alpha-cristobalite SiO₂ (101) surface bearing 4.9 F per square nanometre, ligand transfer F* + Htfac → tfac* + HF (tfac = trifluoroacetylacetonate), which hands tfac to a top Si atom (originally bonded to 3 O and 1 F), 1.63 nm² cell / HSE06-D3(BJ)//r2SCAN+rVV10 (remark: not checked against measurements) / initial-state adsorption energy E_ads (negative values indicate binding): -0.50 eV / reaction energy from the separated reactants to the adsorbed products, before desorption: 0.77 eV / net reaction energy including product desorption, relative to the separated reactants, for the lowest-energy surface form found: 0.61 eV